{"compound": "Rb2CoFeSe4", "space_group": "Fddd", "method": "r²SCAN+rVV10", "ωp [eV]": 1.16, "RMS Fermi velocity [×10⁵ m/s]": 1.69, "ρλ [×10⁻¹⁶ Ω m²]": 68.1, "smallest principal plasma frequency [eV]": 0.64, "ħω_p (max) [eV]": 1.75, "ρλ product along the best axis [×10⁻¹⁶ Ω m²]": 33.2}
{"compound": "MnYBaO4", "space_group": "Pnma, No. 62", "method": "r²SCAN+U shifted to the HSE06 gap", "static refractive index n(0)": 2.22, "optical permittivity ε_opt": 4.91, "birefringence in the long-wavelength limit": 0.155, "birefringence at a wavelength of 589 nm": 0.456, "direct absorption onset at α = 1 μm⁻¹ [eV]": 1.99, "theoretical onset energy in excess of the band gap Eg [eV]": 0.00}
{"compound": "ThKF5", "space_group": "C2/c, No. 15", "method": "r²SCAN shifted to the HSE06 gap", "principal refractive index at 589 nm (15° from a)": 1.48, "refractive index at 18° from [001] at a wavelength of 589 nm": 1.49, "refractive index nb at 589 nm": 1.50, "experiment": "ThKF5 (phase not stated): refractive index 1.47 (at 589 nm, least principal value)"}
{"compound": "Ni2ScTaO6", "space_group": "R3", "method": "hybrid DFT (HSE06)", "largest absolute integrated magnetization in any Ni atomic sphere [μ_B]": 1.70}
{"compound": "Na2BaCeF8", "space_group": "I-4m2", "method": "DFT (r2SCAN)", "nearest-neighbour Ce–F distance [Å]": 2.28, "nearest-neighbour Na–F distance [Å]": 2.50, "nearest-neighbour Ba–F distance [Å]": 2.60}
{"compound": "Zn2Ir4ZrGe", "space_group": "P4/mmm, No. 123", "method": "DFT (r2SCAN)", "ωp [eV]": 3.78, "RMS Fermi velocity [×10⁵ m/s]": 5.65, "ρλ [×10⁻¹⁶ Ω m²]": 22.0, "smallest principal plasma frequency [eV]": 3.51, "ħω_p (max) [eV]": 4.28, "ρλ product along the best axis [×10⁻¹⁶ Ω m²]": 15.0}
{"compound": "GaAu2Ca6", "space_group": "Fmmm, No. 69", "method": "DFT (r2SCAN)", "theoretical VBM–CBM gap [eV]": 0.00}
{"compound": "ZnCa2N", "space_group": "Cmcm, No. 63", "method": "DFT (r2SCAN)", "nearest-neighbour Ca–N distance [Å]": 2.38, "Zn–Zn nearest-neighbor distance [Å]": 2.63}